Computed values

compound  symmetry  method  remark  ω_max(Γ) [cm-1]
orthorhombic CoAgSn2  Pmn2_1, orthorhombic  PET-OMat-S (machine-learned potential)  without LO-TO splitting  230